Simulation summary

InAl2Se3 (C2/m), on the lattice of InAl2Te3; DFT (LDA); theoretical minimum direct band gap 0.978 eV